DFT results

interstitial O in loosely packed, low-density amorphous InGaZnO₄ (4.75 g/cm³) (at a site where it rests at charge 0 as a peroxide ion, with O bonded to Ga at 1.90 Å, In at 2.28 Å, and O bonded to Zn at 2.15 Å, In at 2.25 Å, In at 2.26 Å, Fermi level at the conduction band minimum, against ½O2) was studied in r2SCAN meta-GGA (remark: a learned potential made the glass; not checked against measurements, and a related check on crystals missed; one site in one model; includes a lasting rearrangement of the glass), where its E_form, charge state -2 equals -1.21 eV.
the gas-phase dissociative ionization e⁻ + AlH2(vinyl) → AlH2⁺ + C2H3 + 2 e⁻ was studied in r²SCAN-D4//ωB97X-D3(BJ) (remark: not checked against measurements), where its thermochemical onset at 0 K equals 10.87 eV.
Ge on the Si site in beta-trisilicon tetranitride [P6₃/m] (charge-neutral) was studied in r2SCAN meta-GGA, where its Ge self-force constant along the softest principal axis equals 31.3 eV/Å², its intermediate principal on-site spring constant k_mid of germanium equals 34.4 eV/Å² and its on-site spring constant k_max of germanium in the direction of greatest stiffness equals 38.2 eV/Å².
an extra hydrogen atom in an interstitial position near the (001) Si/SiO₂ boundary (atomistic model 2) (Δz = 0.4 Å into Si from interface 2, 2 Si bonded in the +1 state, 1 Si in the -1 state) was studied in r2SCAN meta-GGA (remark: one site in one model; a metastable level in HSE06; its depth differs with its charge; the same calculation in HSE06 missed its lab check), where its energy of the +1/0 charge transition level above the valence-band maximum of silicon equals 0.61 eV.
rock salt-type AlN:Ga (33.3% of cations) (zero external stress, random alloy modelled by one Al₃₂Ga₁₆N₄₈ SQS) was studied in GGA-PBEsol (remark: the same calculation in r2SCAN+rVV10 missed its lab check), where its relative energy with respect to the wurtzite phase equals 463.6 meV per formula unit.
Within rev-vdW-DF2, Sc(CH3C(O)CHC(CH2)O)(acac) adsorbed on Al/Sc-terminated Al3Sc(111) (acac: acetylacetonate) (remark: this method missed its lab check) is found to have a formation energy relative to Sc(s), CH₄(g), H₂O(g) and H₂(g) of 4.54 eV.
Within HSE06 hybrid DFT, a Si atom (bonded to 3 N at 1.79 to 2.07 Å; 3.5 Å from the defect's centre; 6.2 Å into the amorphous Si3N4 from the interface) at an N vacancy (charge -3; 4.6 Å into the amorphous Si3N4 from the interface) in a stack of SiO₂/Si₃N₄ interface (remark: one small model of the interface; atoms move off their sites) is found to have an IAO atomic charge of silicon in the electronic ground state of 0.57 e.
N on the O site next to Al on the Si site in quartz (silicon(IV) oxide) [P3₂21] (charge 0, C1 symmetry, local vibrational mode: the only one, mainly a stretch of Si-N, in a phonon gap) was studied in r2SCAN meta-GGA (remark: its lab check passed, but had no case like this; may lie within the host's longitudinal optical band), where its harmonic frequency equals 886 cm^-1.
V_O defect in the interface region of a-SiO₂ on a-InGaZnO₄, interface model 2 (1.8 Å into the amorphous SiO2 from interface 1, total charge 0, reaction: Si-Si + HCl → Si-Cl + H-Si) was studied in HISS (remark: one path at one site in one model; may include a change elsewhere in the stack; not checked against measurements), where its IS energy referenced to the separated reactants, neutral site and gas-phase HCl equals 1.01 eV, its apparent reaction barrier measured from the isolated neutral site and gaseous HCl equals 1.47 eV and its final-state energy relative to the isolated neutral site and gas-phase HCl equals -2.55 eV.
Within RPBE//rev-vdW-DF2, SiO adsorbed on Al/Ni-terminated NiAl(110) (remark: the same calculation in rev-vdW-DF2 missed its lab check) is found to have a binding energy to the surface (negative if bound) of -1.65 eV and an energy of formation from H₂O(g), SiH₄(g) and H₂(g) of -0.30 eV.
A free-standing (100) nanofilm (thickness 0.67 nm) of niobium monophosphide (NbP) [I4₁md] (4 monolayers) was studied in RPBE on rescaled r²SCAN geometries, where its electronic density of states at the Fermi energy, N(E_F) equals 0.661 states/(eV atom).
Within r2SCAN meta-GGA, Nb [Im-3m] (in shear on (123) along [-1-11], other stresses relaxed) (remark: the structure may change to another form before the highest stress) is found to have a Nb–Nb distance for the most elongated Nb–Nb neighbor pair under 17.5% shear strain of 3.545 angstrom, a Nb–Nb distance for the most elongated Nb–Nb neighbor pair under 21% shear strain of 3.613 angstrom, a Nb–Nb distance for the most elongated Nb–Nb neighbor pair under 22.8% shear strain of 3.648 angstrom and a Nb–Nb distance for the most elongated Nb–Nb neighbor pair under 24.5% shear strain of 3.684 angstrom.
the gas-phase abstraction Ti(N(CH3)2)4 + CH3 → Ti(CH3NCH2)(N(CH3)2)3 + CH4 was studied in PW6B95-D3(BJ)//ωB97X-D3(BJ) (remark: the same calculation in ωB97M-V missed its lab check on transition metals' reaction enthalpies), where its ΔH_rxn at 298 K equals -82.2 kJ mol⁻¹.
Within r2SCAN meta-GGA, a Ga atom (bonded to 4 O; 2.48 Å from the defect) at interstitial H (charge -1; as a hydroxyl; nearest metals Zn at 2.4 Å, Zn at 2.4 Å, Ga at 2.5 Å, Zn at 2.6 Å and Ga at 2.8 Å) in a-InGaZnO (In:Ga:Zn = 4:2:3) (remark: such values missed their lab check; a learned potential made the glass; it may ionize in a larger cell; metals trap two of the electrons, and in HSE06 such forms are almost never as stable as charge +1) is found to have a gallium-71 quadrupolar coupling C_Q of -14.7 MHz and a η_Q of 0.38.
gaseous Pt(C2H4)(CO)3⁺ (doublet, cation of: tricarbonyl(ethylene)platinum) was studied in ωB97X-D3(BJ), where its E_ZPE equals 2.122 eV.
AlN (wurtzite), La content 8.33% of cation sites (zero stress, one Al₄₄La₄N₄₈ special quasirandom structure (SQS), single-domain) was studied in HSE06 hybrid DFT (remark: not checked against measurements), where its elastic constant C11 equals 338 GPa, its elastic constant C12 equals 136 GPa, its elastic constant C13 equals 110 GPa, its elastic constant C33 equals 335 GPa and its elastic constant C44 equals 99 GPa.
An O atom (bonded to 3 Ga and 1 Zn; 2.92 Å from the defect) at an O vacancy (charge 0; the missing O was bonded to 2 Ga and 1 Zn; nearest metals Ga at 1.5 Å, Ga at 1.6 Å, Zn at 2.1 Å, Zn at 3.4 Å and Ga at 3.5 Å) in a-InGaZnO (In:Ga:Zn = 1:2:1) was studied in r2SCAN meta-GGA (remark: such values missed their lab check; a learned potential made the glass), where its nuclear quadrupole coupling constant C_Q of ¹⁷O equals 4.02 MHz and its η_Q equals 0.79.
Within PBE0-D3(BJ)//ωB97X-D3(BJ), the gas-phase dissociative electron attachment e⁻ + GaCl3(NHMe2) → GaCl2(NHMe2)⁻ + Cl (remark: not checked against measurements) is found to have a thermochemical onset at 0 K of 2.27 eV.
In in place of one Ni atom 0.3 Å below the Ni/Si-terminated NiSi(111) surface (axes b < a < c, In relaxes off the site) was studied in rev-vdW-DF2 (remark: this method missed its lab check on pure metals; metastable, as the impurity lies lower away from the site), where its substitution energy of In for Ni (In referenced to gas-phase InH₃ minus 3/2 H₂, Ni to ferromagnetic bulk Ni) equals -1.21 eV.
the gas-phase dissociative ionization e⁻ + CClBr2I → CBr2I + Cl⁺ + 2 e⁻ was studied in PBE0-D3(BJ)//ωB97X-D3(BJ), where its thermochemical onset at 0 K equals 15.75 eV.
A Zn atom (bonded to 4 O; 2.94 Å from the defect) at an O vacancy holding one H (charge +1; as H on metal; the missing O was bonded to 1 Ga and 2 Zn; nearest metals Ga at 1.8 Å, Zn at 2.0 Å, Zn at 2.3 Å, Zn at 2.9 Å and Zn at 3.2 Å) in amorphous In-Ga-Zn oxide (In:Ga:Zn = 5:1:3) was studied in HSE06 on r²SCAN geometries (remark: such values missed their lab check; a learned potential made the glass), where its ⁶⁷Zn quadrupole coupling C_Q (eQV_zz/h) equals 25.2 MHz.
Within unimolecular rate theory on CCSD(T)//PBE0-D3(BJ), gaseous WOI (10 Pa in 100 Pa N₂) (remark: the same calculation in ωB97M-V missed its lab check on main-group rates; spin-orbit coupling is treated only roughly; a ground state's spin is unsure) is found to have a log10 of the upper-bound overall first-order rate of one-step unimolecular decomposition in s⁻¹ at 100 °C of -30.9, a log10 of the upper-bound overall first-order rate of one-step unimolecular decomposition in s⁻¹ at 200 °C of -22.4, a log10 of the upper-bound overall first-order rate of one-step unimolecular decomposition in s⁻¹ at 300 °C of -16.9 and a log10 of the upper-bound overall first-order rate of one-step unimolecular decomposition in s⁻¹ at 400 °C of -13.1.
Within optB88-vdW//rev-vdW-DF2, SiI₃OC(CH₃)(CHC(CH₃)(O))* → SiI₂OC(CH₃)(CHC(CH₃)(O))* + I* on the Si-terminated PtSi(011) surface (b < a < c) (remark: the same calculation in rev-vdW-DF2 missed its lab check; a lower, chelated state may have been missed; the barrier may be too low, as DFT didn't follow the whole path) is found to have a forward activation barrier from the adsorbed reactant of 0.11 eV.
Cl-covered RuAl(110) surface with Al/Ru termination (atomic Cl adlayer) (slab cell with a surface area of 1.01 nm²) was studied in r²SCAN+rVV10//rev-vdW-DF2 (remark: not checked against measurements; at best metastable in rev-vdW-DF2; a forced packing, past saturation; lies above a mixture of thinner and denser layers in rev-vdW-DF2; the slab's lower magnetic state isn't used), where its average formation energy per adsorbate at a coverage of 12.8 nm⁻², relative to gas-phase Cl₂ equals -1.60 eV.